Computed values

amorphous oxide with a metal composition of In:Ga:Zn = 1:1:2, Ga atom (with a share of the trapped electrons; neighbours O at 1.86, 1.89 and 1.94 Å; nearest metal Ga at 2.48 Å; 1.39 Å from the defect) at an O vacancy with one H 2.1 Å away (charge -1; as H on metal; the missing O was bonded to 2 Ga and 1 Zn; the metals nearest to the vacant site are Ga at 1.4 Å, Ga at 1.4 Å, Zn at 2.1 Å, In at 3.1 Å and Zn at 3.1 Å)
functional: DFT (r2SCAN)
remark: a learned potential made the glass; metals trap two of the electrons, and in HSE06 such forms are almost never as stable as charge +1
gain of s electrons in the atom's sphere (relative to the same atom without the defect): 0.08

amorphous In-Ga-Zn oxide (In:Ga:Zn = 5:1:3), In atom (with a share of the trapped electrons; neighbours O at 2.12, 2.14, 2.31 and 2.56 Å; nearest metal In at 2.83 Å; 1.66 Å from the defect) at an O vacancy holding one H (charge -1; as H on metal; the missing O was bonded to 2 In and 2 Zn; nearest metals In at 1.7 Å, In at 2.0 Å, Zn at 2.3 Å, Zn at 2.9 Å and Ga at 3.6 Å)
functional: DFT (r2SCAN)
remark: a learned potential made the glass; it may ionize in a larger cell; metals trap two of the electrons, and in HSE06 such forms are almost never as stable as charge +1
gain of s electrons in the atom's sphere (relative to the same atom without the defect): 0.15

amorphous indium-gallium oxide (1:2 In:Ga), In atom (with a share of the trapped electrons; neighbours O at 2.14, 2.23, 2.25 and 2.30 Å; nearest metal Ga at 2.77 Å; 2.23 Å from the defect) at an O vacancy holding one H (charge -1; as H on metal; the missing O was bonded to 3 Ga; nearest metals Ga at 1.6 Å, In at 2.2 Å, Ga at 2.3 Å, Ga at 2.9 Å and Ga at 3.4 Å)
functional: DFT (r2SCAN)
remark: a learned potential made the glass; metals trap two of the electrons, and in HSE06 such forms are almost never as stable as charge +1
gain of s electrons in the atom's sphere (relative to the same atom without the defect): 0.09

amorphous In-Ga-Zn oxide (In:Ga:Zn = 4:2:3), In atom (with a share of the trapped electrons; neighbours O at 2.13, 2.18, 2.36, 2.38 and 2.58 Å; nearest metal In at 2.84 Å; 1.78 Å from the defect) at an O vacancy holding one H (charge -1; as H on metal; the missing O was bonded to 2 In and 1 Ga; nearest metals In at 1.8 Å, In at 1.8 Å, Ga at 2.1 Å, In at 3.1 Å and Ga at 3.2 Å)
functional: DFT (r2SCAN)
remark: a learned potential made the glass; it may ionize in a larger cell; metals trap two of the electrons, and in HSE06 such forms are almost never as stable as charge +1
gain of s electrons in the atom's sphere (relative to the same atom without the defect): 0.13

amorphous Ga-Zn oxide (Ga:Zn = 5:1), Zn atom (with a share of the trapped electrons; neighbours O at 1.94, 2.05 and 2.31 Å; nearest metal Ga at 2.49 Å; 3.03 Å from the defect) at interstitial H (charge -1; as a hydroxyl; nearest metals Ga at 2.4 Å, Ga at 2.5 Å, Ga at 2.5 Å, Ga at 2.6 Å and Zn at 2.6 Å)
functional: DFT (r2SCAN)
remark: a learned potential made the glass; metals trap two of the electrons; includes a lasting rearrangement of the glass
gain of s electrons in the atom's sphere (relative to the same atom without the defect): 0.09

amorphous gallium-zinc oxide (1:2 Ga:Zn), Ga atom (with a share of the trapped electrons; neighbours O at 1.92, 1.92 and 1.98 Å; nearest metal Zn at 2.62 Å; 3.78 Å from the defect) at an O vacancy holding one H (charge -1; as H on metal; the missing O was bonded to 4 Zn; nearest metals Zn at 1.7 Å, Zn at 2.0 Å, Zn at 2.3 Å, Zn at 2.7 Å and Zn at 3.3 Å)
functional: DFT (r2SCAN)
remark: a learned potential made the glass; it may ionize in a larger cell; metals trap two of the electrons, and in HSE06 such forms are almost never as stable as charge +1; includes a lasting rearrangement of the glass
gain of s electrons in the atom's sphere (relative to the same atom without the defect): 0.16

amorphous oxide with a metal composition of In:Ga:Zn = 1:3:2, In atom (with a share of the trapped electrons; neighbours O at 2.12, 2.15, 2.21 and 2.23 Å; nearest metal In at 2.74 Å; 3.24 Å from the defect) at interstitial H (charge -1; as a hydroxyl; nearest metals Ga at 2.3 Å, Zn at 2.5 Å, Zn at 3.0 Å, In at 3.2 Å and Zn at 3.4 Å)
functional: DFT (r2SCAN)
remark: a learned potential made the glass; metals trap two of the electrons, and in HSE06 such forms are almost never as stable as charge +1
gain of s electrons in the atom's sphere (relative to the same atom without the defect): 0.12